Calculated properties

Crystal & Space group & Case & Method & Remark & Result & measured \\
\hline
PbTe & P6$_{3}$/mmc, #194 & - & SevenNet-l3i5 (machine-learned potential) & - & Hill shear modulus 18.86 GPa; Young's modulus E in the Hill approximation 48.51 GPa; C$_{11}$ 54.75 GPa; C$_{12}$ 29.69 GPa; C$_{13}$ 29.10 GPa; C$_{33}$ 54.29 GPa & PbTe (rock salt, Fm-3m): shear modulus 21.1 GPa (ultrasonic sound velocity), Young's modulus 54.1 GPa (ultrasonic sound velocity) \\
Ba2Au6ZnGa & R-3m & - & PBEsol & - & near-Fermi-level density of states (DOS, window half-width ≈ 0.2 eV) 0.416 states/eV per atom; Hill shear modulus 19.55 GPa; Young's modulus E in the Hill approximation 53.94 GPa; C$_{11}$ 115.5 GPa; C$_{12}$ 60.30 GPa; C$_{13}$ 58.70 GPa & - \\
AlCo$_{2}$Zr$_{2}$(1 0 0) surface & Immm, #71 & 8.0 Å film & LDA & - & near-Fermi-level density of states (DOS, window half-width ≈ 0.2 eV) 1.027 states/eV per atom & - \\
ZnLi$_{2}$Si(1 1 0) surface & F$\bar{4}$3m, #216 & 6.3 Å film & r²SCAN & doubtful: it includes the strain energy of another functional's geometry & E$_{surf}$ 0.81 J/m^2 & - \\